Computed values

one additional Br atom incorporated in an amorphous Ta₃₆Si₁₄N₅₀ matrix, mean over cells, at the most stable site by r2SCAN (remark: a most stable site has a host atom moved to another place, and a lower one may have been missed; a learned potential made the glass) → nearest-neighbour distance of Br 2.66 Å, CN(Br) 9.7